DFT results

formula; system; functional; remark; result
Al(CH3CH(CH2)CH3)3 adsorbed on Al/Ni-terminated NiAl(110) precovered with 3.0 (Cp) per nm²; 1.64 nm² of surface per periodic cell; rev-vdW-DF2; "a rough estimate, and no saddle; the path's top lies elsewhere"; adlayer penetration energy, referenced to the gas-phase molecule 0.69 eV
a-HfO2 with a surface OH coverage of 6.7 per nm²; (cyclopentadienyl)tris(dimethylamido)zirconium adsorbed, cell footprint 1.19 nm²; transition-state theory on rev-vdW-DF2//r²SCAN+rVV10; "not checked against measurements; includes a rearrangement of the surface; one patch of a glass that a learned potential made"; "Arrhenius Ea for molecular desorption at 250 °C 1.33 eV; base-10 logarithm of the rate constant for desorption of the intact molecule in s⁻¹ at 150 °C 6.6; base-10 logarithm of the rate constant for desorption of the intact molecule in s⁻¹ at 250 °C 9.6; base-10 logarithm of the rate constant for desorption of the intact molecule in s⁻¹ at 350 °C 11.6; base-10 logarithm of the rate constant for desorption of the intact molecule in s⁻¹ at 450 °C 13.1"
system of two uncharged Be atoms in free space; lowest-energy electronic state found; scalar-relativistic r²SCAN; -; "HOMO energy at 1.2 Å -4.99 eV; HOMO energy at 1.3 Å -4.54 eV; HOMO energy at 1.4 Å -4.27 eV; HOMO energy at 1.5 Å -4.61 eV; HOMO energy at 1.6 Å -4.39 eV; HOMO energy at 1.8 Å -4.07 eV"
gaseous ZrCpMe2; name: (cyclopentadienyl)dimethylzirconium; PBE0-D3(BJ)//ωB97X-D3(BJ); "not checked against measurements; a ground state's spin is unsure"; "AEA 0.23 eV; anion vertical electron detachment energy (VEDE) 0.31 eV"
InMe3 adsorbed on hydroxylated wurtzite ZnO(10-10), with 3.0 terminal OH, 3.0 bridging OH and 3.0 H2O per nm²; coverage 0.75 per nm², intact; r²SCAN+rVV10; "not checked against measurements; a bond of the surface opens"; adsorption energy, defined as E(adsorbate/surface) − E(surface) − E(free adsorbate) -1.07 eV
HCl/Pt(111), clean surface; coverage 0.94 × 10¹⁴ cm⁻², molecular state; r²SCAN+rVV10; at best metastable, as a reacted form is lower in r2SCAN+rVV10; "q_ads (Bader, net) 0.07 e; adsorbate-induced work function change -0.27 eV"
anatase TiO2 with 2 Ga for Ti and 2 interstitial Li in 8 formula units; lowest arrangement found, stress-free, space group P-1, the ideal anatase cell's axes a ≤ b; DFT-LDA; the same calculation in PBEsol on the r2SCAN+rVV10 structure missed its lab check; "electronic dielectric constant along a 6.19; ε^∞_bb 5.81; clamped-ion dielectric constant in the c direction 5.53"
amorphous AlN with one added La atom; charge state q = +1, electron chemical potential at midgap, average over the cells' most stable sites; HSE06 on r²SCAN geometries; "not checked against measurements; a learned potential made the glass; the glass settled further in some cells"; formation energy with μ_La set to the energy of an isolated La atom -4.42 eV